{"formula": "bare TiN(100)", "case": "tricarbonyl(cycloheptatriene)molybdenum adsorbed on a full inhibitor layer of trimethoxy(propyl)silane (bound by Si(nPr)(OMe)3 → SiC5H13O2* + CH3O*; 1.7 per nm²), less one molecule per cell,, 1.78 nm² cell", "xc": "transition-state theory on optB88-vdW//r2SCAN+rVV10", "remark": "not checked against measurements; with estimated vibrations", "Arrhenius activation energy of molecular desorption at 250 °C [eV]": 1.83, "common logarithm of k_des in s⁻¹ for the molecularly adsorbed species leaving intact at 150 °C": -1.6, "common logarithm of k_des in s⁻¹ for the molecularly adsorbed species leaving intact at 250 °C": 2.6, "common logarithm of k_des in s⁻¹ for the molecularly adsorbed species leaving intact at 350 °C": 5.4}
{"formula": "bare (10-10) face of ruthenium", "case": "tetrakis(dimethylamido)hafnium adsorbed, simulation cell cross-section 0.92 nm²", "xc": "transition-state theory on r2SCAN+rVV10", "remark": "crowded by its periodic images; its electronic state is in doubt; r2SCAN+rVV10's magnetism here may be an artefact", "Arrhenius activation energy of molecular desorption at 250 °C [eV]": 4.58, "log10 A (s⁻¹), molecular desorption, 250 °C": 23.7, "common logarithm of k_des in s⁻¹ for the molecularly adsorbed species leaving intact at 150 °C": -30.9, "common logarithm of k_des in s⁻¹ for the molecularly adsorbed species leaving intact at 250 °C": -20.5, "common logarithm of k_des in s⁻¹ for the molecularly adsorbed species leaving intact at 350 °C": -13.4, "common logarithm of k_des in s⁻¹ for the molecularly adsorbed species leaving intact at 450 °C": -8.3}
{"formula": "pristine amorphous HfO2", "case": "Mo(CO)6 adsorbed, simulation cell cross-section 1.19 nm²", "xc": "transition-state theory on ωB97M-V//r2SCAN+rVV10", "remark": "not checked against measurements; one patch of a glass that a learned potential made", "Arrhenius activation energy of molecular desorption at 250 °C [eV]": 1.11, "common logarithm of k_des in s⁻¹ for the molecularly adsorbed species leaving intact at 150 °C": 4.4, "common logarithm of k_des in s⁻¹ for the molecularly adsorbed species leaving intact at 250 °C": 7.0, "common logarithm of k_des in s⁻¹ for the molecularly adsorbed species leaving intact at 350 °C": 8.7, "common logarithm of k_des in s⁻¹ for the molecularly adsorbed species leaving intact at 450 °C": 9.9}